[r2SCAN+rVV10 on rev-vdW-DF2 geometries] pristine W(110), ordered monolayer of the alkyne C6H10 (R-C≡CH → RCC* + ½ H2, R = butyl), coverage 4.72 molecules nm⁻², 1 per surface cell (remark: not checked against measurements): average reaction energy per adsorbate (uncoated surface and gas as reference, negative = favourable) = -4.24 eV, Φ_bare = 5.02 eV
[r²SCAN] zinc-blende GaAs (F-43m), interstitial H atom, charge +1, atom: As with 1 H at 1.53 Å and 3 Ga at 2.47 Å, 1.5 Å from the defect: ground-state q_Bader(As) = -0.22 e, change in As Bader charge relative to the perfect crystal = 0.45 e
[PBE0-D3(BJ)//ωB97X-D3(BJ)] gaseous YCl2I, name: dichloroiodoyttrium (remark: not checked against measurements; probably a little low, as the bonds to iodine come out too short): vertical first electron affinity = 1.53 eV, vertical detachment energy (VDE) of the anion = 1.77 eV
[r²SCAN] fluorite-type CoSi2, Pd-vacancy pair (Pd_Co–Vac_Co), lowest-energy state along the hop path (remark: not checked against measurements): relaxation volume = 3.8 Å³
[r2SCAN+rVV10 with HSE06 band edges] 2H-MoTe2 (P6_3/mmc), interstitial Cl atom (remark: a lower state may be missing): (1+/1-) level relative to the valence band maximum = 0.38 eV, (1+/1-) level's depth below the conduction band minimum = 0.81 eV
[r²SCAN] Al_Si in an amorphous-SiO2 stack between Mo(110) electrodes carrying 1.8×10¹⁴ additional O per cm², 4-fold O-coordinated site in a-SiO2, 3.2 Å from the electrode's outermost plane at interface 1, 8.9×10¹³ cm⁻² (remark: one site in one model; includes a wider rearrangement of the stack; not checked against measurements): formation energy at the electrode's Fermi level (against fcc Al and Si) = -1.31 eV
[r2SCAN-D4//ωB97X-D3(BJ)] gas-phase dissociative ionization e⁻ + dmap → (CH3)2NCH2CHCH3 + O⁺ + 2 e⁻, parent molecule: 1-dimethylamino-2-propoxyl radical (remark: not checked against measurements): 0 K thermochemical threshold energy = 17.91 eV
[r²SCAN] non-crystalline In–Ga–Zn oxide with [In]:[Ga]:[Zn] = 4:2:3, O atom (bonded to 2 Ga and 2 Zn; to 1 In, 2 Ga and 1 Zn without the defect; 3.34 Å from the defect) at an O vacancy holding one H (charge -1; as H on metal; the missing O was bonded to 1 In, 1 Ga and 1 Zn; nearest metals Zn at 1.8 Å, In at 1.8 Å, In at 2.8 Å, In at 2.9 Å and Ga at 3.1 Å) (remark: not checked against measurements; a learned potential made the glass; metals trap two of the electrons, and in HSE06 such forms are almost never as stable as charge +1; without the cell's charged background, about 0.2 eV higher per unit of positive charge; with the core hole its sign may differ): initial-state O 1s core-level shift (CLS) from the mean O binding energy in the defect-free film = -0.47 eV, change in the atom's initial-state O 1s binding energy on introducing the defect = -0.55 eV
[a collision-limit estimate on r2SCAN-D4//PBE0-D3(BJ)] gas-phase reaction SbPh3 → SbPh2 + Ph (remark: not checked against measurements): log10 of an upper bound on the high-pressure rate constant in s⁻¹ at 200 °C = -8.4, log10 of an upper bound on the high-pressure rate constant in s⁻¹ at 300 °C = -3.4, log10 of an upper bound on the high-pressure rate constant in s⁻¹ at 400 °C = 0.2
[HSE06 on r2SCAN geometries] amorphous In-Ga oxide (In:Ga = 3:1), O atom (bonded to 3 In; 2.40 Å from the defect) at interstitial H (charge -1; as a hydroxyl; nearest metals In at 2.6 Å, Ga at 2.6 Å, In at 2.8 Å, In at 2.8 Å and In at 3.1 Å) (remark: such values missed their lab check; a learned potential made the glass; it may ionize in a larger cell; metals trap two of the electrons, and in HSE06 such forms are almost never as stable as charge +1; includes a lasting rearrangement of the glass): ¹⁷O quadrupolar coupling constant C_Q = 4.69 MHz
[r2SCAN+rVV10] bare TiN(100), trimethylamine adsorbed, 1.16 nm² cell: closest approach of the molecule's N to any surface Ti atom = 2.45 Å, net QTAIM (Bader) charge of the adsorbed species = -0.02 e
[LDA on r2SCAN+rVV10 geometries] freestanding (112)-oriented tetragonal HfO2 (P42/nmc) thin film with a thickness of 8 cation layers, clean (2×1) slab, indexed to a 3.6 Å × 3.6 Å × 5.2 Å cell (remark: not checked against measurements): parent-crystal ΔE vs. bulk monoclinic (P21/c) = 114.6 meV per cation